Calculated properties

According to PW91, Li1 Na1 Nb1 O6 Ta1 (C2, monoclinic) (remark: doubtful: it includes the strain energy of another functional's geometry) has an energy of mixing from Li2TaNbO6 and Na2TaNbO6 in the C2 structure of -2.337 meV/atom.
According to DFT-LDA, the (110) surface plane of orthorhombic tridymite (silicon dioxide) (C222$_1$, orthorhombic) (slab thickness = 4.4 Å) has an ionization potential of 8.9 eV. Experiment gives SiO2 (amorphous) an ionisation energy of 9.4 eV.
According to r2SCAN meta-GGA, a $\mathrm{Bi_{Te}}$ center (site 2 of 3) in Cd5 Hg1 S3 Te3 (P3m1, trigonal) (dopant: Bi, 11.1%) (remark: doubtful: the moment doesn't fit the electron count, so bands are partly filled on this k-mesh) has a net spin moment of the cell of 0.743 μB and a largest spin moment on one atom of 0.198 μB.
At the r2SCAN+rVV10 level, a sheet of Nb1 S2 Te6 W3 (remark: doubtful: it includes the strain energy of another functional's geometry) shows an energy of mixing from W2Te3S and Nb2Te3S as such sheets of 17.24 meV/atom.
At the revPBE level, a (110) film of CdZnTe$_2$ (cadmium zinc telluride) (roughly 9 Å in thickness, outermost Te sites occupied by Se) shows an electron affinity of 4.0 eV.
According to HSE06 hybrid DFT, Mg5ZnCdSe7 (Imm2) has a calculated band gap of 1.2 eV.
According to r2SCAN+rVV10, Mg$_2$Zn$_5$CdO$_8$ (magnesium zinc cadmium oxide) (P1, triclinic) has a hole mass (harmonic mean over directions) of 0.786 m_e.
At the GGA-PBE level, Mg2CdZnCu2O6 (Cm) shows a magnetic moment of 0.2 μB/atom.
At the PBE+D3(BJ) level, a neutral $\mathrm{Va_{Al}}$ center (site 1 of 3) in GaAlN$_2$ (gallium aluminum nitride) (Cm, monoclinic) (supercell size: 36 atoms, reference: pure elements) (remark: doubtful: it includes the strain energy of another functional's geometry) shows a formation energy of 9.3 eV.
At the GGA-PBE level, intermetallic CoCu$_2$ (C2/m, monoclinic) shows a magnetic moment of 0.5 μB/atom.
According to RPBE, the (001) surface plane of CdSb$_4$ (cadmium antimonide) (P2$_1$/c, monoclinic) (slab thickness = 9.1 Å) has a density of states within about 0.2 eV of the Fermi level of 0.169 states/eV per atom.
At the GLLB-SC level, the (110) surface of chalcopyrite CuGaS2 (I-42d) (11.3 Å film) shows a calculated band gap of 2.9 eV. In the lab, bulk CuGaS2 (chalcopyrite, I-42d) shows a band gap of 2.4 eV (300 K).